Simulation summary

formula, space group, functional, bulk modulus B_0 [GPa]
Au2Pd2SnSb, I4mm, SevenNet-l3i5 (machine-learned potential), 96